Calculated properties

## Al3PAsSb (Cm)
GW (G₀W₀@PBEsol) results
theoretical energy gap: 1.5 eV

## Ca2TeSe (P4/mmm), 3 + 3 superlattice
GGA-PBEsol results
theoretical energy gap: 1.4 eV